Calculated properties

According to RPBE on r2SCAN geometries, As on Ru's site at the I1 stacking fault on (0001) in Ru (P63/mmc) (remark: not checked against measurements; the reference site may not be converged) has a ΔE_seg (site adjacent to the fault plane, nearest position, negative = segregation favored) of -0.354 eV.
According to r2SCAN, a Zn atom (bonded to 4 O; 2.61 Å from the defect) at interstitial H (charge -1; as a hydroxyl; nearest metals Zn at 2.4 Å, Zn at 2.6 Å, Ga at 2.7 Å, In at 2.8 Å and In at 2.8 Å) in amorphous In-Ga-Zn oxide (In:Ga:Zn = 4:2:3) (remark: not checked against measurements; a learned potential made the glass; metals trap two of the electrons, and in HSE06 such forms are almost never as stable as charge +1; without the cell's charged background, about 0.2 eV higher per unit of positive charge; with the core hole its sign may differ) has an initial-state Zn 1s core-level shift (CLS) from the mean Zn binding energy in the defect-free film of 0.43 eV and an initial-state Zn 1s core-level binding energy shift relative to the same atom in the defect-free structure of -0.05 eV.
According to r2SCAN, a Si dangling bond (backed by three Si, a centre of the Pb family) near the interface of Si4O5N2 on (001) silicon (0.9 Å into the Si from interface 1, total charge +1, reaction: among the atoms of Si-H + H in a bond of the channel, a step that breaks Si-H and Si-H and forms Si-Si and H-H) (remark: one path at one site in one model; a more direct path may be much lower; the end is hardly a minimum; the end differs between HSE06 and r2SCAN; a lower spin state wasn't relaxed; the same calculation in HSE06 missed its lab check) has an energy of the transition state relative to the final state of 0.09 eV.
According to optB88-vdW//rev-vdW-DF2, the conversion of adsorbed Ni(C2H5)Cl and adsorbed hydrogen into adsorbed NiCl and adsorbed C2H6 on Ni(111) (remark: this method puts whole depositions too far uphill) has a reaction energy with each species adsorbed separately of 0.15 eV.
At the scalar-relativistic r2SCAN level, an isolated pair of neutral Cu and Zr atoms (lowest electronic state found, relative to the separate atoms) (remark: not checked against measurements; r2SCAN's free Zr atom has a configuration that isn't the lowest in CCSD(T)) shows a V(r = 0.9 Å) of 185.7 eV, a V(r = 1 Å) of 114.0 eV, a V(r = 1.1 Å) of 70.90 eV, a V(r = 1.2 Å) of 44.07 eV, a V(r = 1.3 Å) of 27.22 eV and a V(r = 1.4 Å) of 16.64 eV.
According to r2SCAN-D4//ωB97X-D3(BJ), the product complex of the gas-phase ligand exchange TiCpCl3 + BH3 → TiHCpCl2 + BH2Cl (multiplicity: singlet) (remark: not checked against measurements) has a ΔH(298 K) relative to separated reactants of -69.2 kJ/mol.
At the r2SCAN level, (111) cleavage with Li occupying interstitial sites on the fracture plane in silicon (Fd-3m, No. 227) (1 Li per 4 primitive in-plane unit cells (planar density 1.95 × 10¹⁴ cm⁻²), electrically neutral cell, fracture plane between layers initially 2.36 Å apart) (remark: not checked against measurements; may depend on the slab's thickness; less certain, as the guest may lift the face's reconstruction) shows a change in relaxed work of separation per Li atom (bulk-to-surface segregation energy, negative if embrittling) of -1.34 eV, a relative change in relaxed work of separation with respect to the pure crystal of -13.8 % and a relaxed work of separation W_sep (both surfaces combined) of 2.61 J m-2.
At the LAK on r2SCAN geometries level, an O atom (bonded to 1 Ga and 2 Zn; 3.04 Å from the defect) at an O vacancy (charge +2; the missing O was bonded to 3 In and 1 Ga; nearest metals Ga at 2.2 Å, In at 2.3 Å, In at 2.4 Å, In at 2.5 Å and Zn at 3.2 Å) in amorphous In-Ga-Zn-O (In:Ga:Zn = 3:1:2) (remark: such values missed their lab check; a learned potential made the glass) shows a ¹⁷O quadrupole coupling C_Q (eQV_zz/h) of 4.65 MHz.
According to LAK on r2SCAN geometries, a Zn atom (bonded to 4 O; 3.78 Å from the defect) at interstitial H (charge -1; as H on metal; nearest metals Zn at 1.7 Å, Zn at 1.7 Å, In at 2.6 Å, Ga at 3.3 Å and Zn at 3.3 Å) in amorphous InGaZnO4 (remark: such values missed their lab check; a learned potential made the glass; usually not the lowest form at this charge) has a ⁶⁷Zn quadrupole coupling constant (C_Q) of -28.3 MHz.
According to scalar-relativistic r2SCAN, the S–Cs pair (neutral atoms, isolated) (zero of energy at infinitely separated atoms, lowest electronic state obtained) (remark: not checked against measurements) has a V(r = 2 Å) of 1.207 eV, a V(r = 2.2 Å) of -1.078 eV and a V(r = 2.4 Å) of -2.215 eV.
At the r2SCAN+rVV10 level, B1 MgO with 2 substitutional Be on the Mg sublattice per 16-formula-unit supercell (one quasi-random cell, (001) film clamped to the lattice of NbN, space group P1, pseudocubic axes a ≤ b) (remark: this method missed its lab check; r2SCAN+rVV10 missed a lab check of how strain shifts anatase's soft mode) shows a frequency of the a-polarised soft phonon of 169 cm-1, a b-axis soft-mode frequency of 137 cm-1, a frequency of the c-polarised soft phonon of 526 cm-1, a proportion of the ionic dielectric response along a arising from the soft phonon of 0.14, a relative contribution of the soft mode to the lattice dielectric constant along b of 0.24 and a Δε_soft/ε_ion along c of 0.14.
At the rev-vdW-DF2 level, P in place of one Zr atom 1.1 Å below the Si-terminated ZrSi2(021) surface (axes c < a < b, P relaxes off the site) (remark: a whole plane shifted sideways, so it may depend on the slab's size; metastable, as a structure with a displaced host atom lies lower) shows a vertical position of P above the clean surface's outermost atoms of -1.12 angstrom, an off-site displacement of P of 0.99 angstrom, a P–Si NN distance of 2.26 angstrom, a P Bader charge of -1.20 e and a max. host atom displacement of 1.16 angstrom.
At the one-shot HSE06 on r2SCAN+rVV10 orbitals and geometries level, a substrate-free film of 6 cation layers cut parallel to (0001) from a wurtzite-type GaN crystal (P63mc) (2×2 slab, Cl⁻ on the positive side and H⁺ on the negative side, each at a coverage of 3 per 35 Å²) (remark: not checked against measurements) shows an E_surf (mean of both faces, relative to the crystal and free HCl at 0 K) of -0.06 J m-2 and a ΔE vs. bulk WZ (P63mc) + free HCl at 0 K of -10.2 meV per cation.
At the HSE06 level, a Ga vacancy plus added H near the amorphous SiO2/amorphous InGaZnO4 interface (2.6 Å deep in a-InGaZnO4, measured from interface 1) (remark: one site in one model; includes a wider rearrangement of the stack; not checked against measurements) shows a ΔE of the passivation reaction with H2 molecules as reference, EF = midgap of a-InGaZnO4 (ΔE < 0 exothermic) of -2.63 eV.
According to optB88-vdW//rev-vdW-DF2, the reaction Al(MeCp)I2* → AlI2* + (MeCp)* on Al/Sc-terminated Al3Sc(111) (remark: this method puts whole depositions too far uphill) has a reaction energy with each species adsorbed separately of -0.31 eV.
At the ωB97X-D3(BJ) level, the product complex of the gas-phase ligand exchange NbI5 + AlH3 → NbHI4 + AlH2I (singlet) shows a Mayer bond order for the additional inter-reactant I-Al bond of 0.71 and a Hirshfeld fragment charge (first reactant) of 0.08 e.
At the PBEsol level, H at the coincidence interface of Al(111) with Al2-terminated α-Al2O3(0001) (one solute atom per 0.83 nm², matched at 3:1 surface cells, rotated by 30°, Al2O3 strained by 2.8% and 2.8%) (remark: the same calculation in r2SCAN missed its lab check; an idealized interface, with no sites tried inside the Al2O3; the interface's composition is only metastable; the fracture surfaces are metastable; the conductor would break within itself first) shows a ΔW_sep per solute atom (Rice-Wang), solute on the Al2O3 fracture surface, negative for embrittlement of -0.87 eV.
At the harmonic transition-state theory on optB88-vdW//rev-vdW-DF2 level, the elementary step cyclo[CCCHCHCH]* ⟶ CCHCHCHC* on the Al-terminated (110) facet of Al3Ti (remark: the same calculation in rev-vdW-DF2 missed its lab check on barriers) shows a log10(k1/s⁻¹), forward step, T = 200 °C of 8.2, a log10(k1/s⁻¹), forward step, T = 300 °C of 9.1, a log10(k1/s⁻¹), forward step, T = 400 °C of 9.7 and a log10(k_rev/s⁻¹) at 300 °C of 11.8.
According to PW6B95-D3(BJ)//ωB97X-D3(BJ), the gas-phase oxygen transfer Pt(CH3)2 + N2O → PtO(CH3)2 + N2 (remark: the same calculation in ωB97M-V missed its lab check on activation energies) has a ΔH‡ (298 K, singlet path, vs. separated reactants) of 107.6 kJ/mol.
At the rev-vdW-DF2 level, a vacancy of W beside O on Se's site in free-standing monolayer 2H-WSe2 (remark: a lower bound, as the guest's own compounds aren't counted; not checked against measurements) shows a neutral defect formation energy (W-rich, O from O2 gas) of 2.24 eV and a neutral defect formation energy (Se-rich, O from O2 gas) of 1.50 eV.
At the r2SCAN+rVV10 level, atomic O adsorbed on bare tetragonal W2N(001), of the β-Mo2N type (coverage 0.68 per nm²) (remark: the surface is metastable, as it has a lower form) shows a minimum O-W distance between adsorbate O and surface W of 1.71 angstrom.
At the HSE06 (partly with r2SCAN force constants) + T-matrix and Boltzmann transport level, the Al vacancy in wurtzite aluminum nitride (P63mc, No. 186) (direction-averaged, q = -3, n_def = 1e20 cm⁻³, carrier-phonon scattering not included) (remark: the same calculation in r2SCAN missed its lab check on dopants that give free carriers; the defect's scattering is probably a little low; a lower structure may have been missed; this charge state may not be the stable one) shows a lattice thermal conductivity κL at 300 K for a boundary mean free path of 20 nm of 25.6 W/mK, a lattice thermal conductivity κL at 300 K for a boundary mean free path of 100 nm of 49.1 W/mK and a lattice thermal conductivity κL at 300 K for a boundary mean free path of 1000 nm of 81.7 W/mK.
According to LDA, a 3-layer stack of H-MoTe2 in AbA BcB AbA stacking (bottom-up stacking notation, uppercase anions) (remark: not checked against measurements) has a lattice parameter fixed to that of the isolated monolayer of 3.465 angstrom, a Δφ (electrostatic potential in vacuum, above minus below) of 0.0 mV and a perpendicular 2D polarization P⊥ (positive from bottom to top) of 0.000 pC/m.
At the rev-vdW-DF2 level, chd adsorbed on Si-terminated C54-TiSi2(111) (chd: 1,3-cyclohexadiene) (remark: this method missed its lab check) shows an adsorption energy, with more negative values meaning stronger binding of -0.86 eV and a formation energy relative to CH4(g) and H2(g) of 5.69 eV.